Q: What does DD-r2SCAN give for Hf-site Mn in HfO4Zr in Pc, monoclinic (chemically ordered alloy, most stable configuration at every charge state) (remark: the supercell may bias an open shell's anisotropy; not checked against measurements)?
A: The P_min (q = 0), lowest principal value of the elastic dipole tensor Pij (P > 0 for expansion) is -11.3 eV, the median of the three elastic dipole tensor eigenvalues for the defect with charge 0 (positive when the crystal tends to expand) is -5.7 eV and the largest principal value of the elastic dipole tensor in charge state 0 (positive for lattice expansion) is 2.6 eV.

Q: What does HSE06 hybrid DFT give for F on O's site next to a vacancy of In in bixbyite In2O3 in Ia-3 (in its lowest form at each charge) (remark: not checked against measurements)?
A: The lowest principal value of the force dipole tensor at defect charge q = -2, Fermi level at the top of the valence band (positive when it dilates the crystal) is 4.8 eV, the middle eigenvalue of the elastic dipole tensor, charge state -2, EF at the valence band maximum (positive for lattice expansion) is 6.8 eV and the most positive principal value of the elastic dipole tensor for charge state -2, Fermi level pinned at the VBM (positive for an expansive defect) is 11.4 eV.

Task: estimate the r2SCAN meta-GGA result for O-site F in monoclinic HfO2 in P21/c, monoclinic (minimum-energy configuration at every charge state) (remark: not checked against measurements).
Answer: lowest principal value of the force dipole tensor at defect charge q = -1, Fermi level at the top of the valence band (positive when it dilates the crystal) -0.3 eV, middle eigenvalue of the elastic dipole tensor, charge state -1, EF at the valence band maximum (positive for lattice expansion) 2.7 eV and most positive principal value of the elastic dipole tensor for charge state -1, Fermi level pinned at the VBM (positive for an expansive defect) 10.7 eV

Q: What does r2SCAN meta-GGA give for Si-site Mn in 4H-CSi (minimum-energy configuration at every charge state) (remark: not checked against measurements)?
A: The lowest principal value of the force dipole tensor at defect charge q = -1, Fermi level at the top of the valence band (positive when it dilates the crystal) is 3.8 eV, the middle eigenvalue of the elastic dipole tensor, charge state -1, EF at the valence band maximum (positive for lattice expansion) is 8.1 eV and the most positive principal value of the elastic dipole tensor for charge state -1, Fermi level pinned at the VBM (positive for an expansive defect) is 8.1 eV.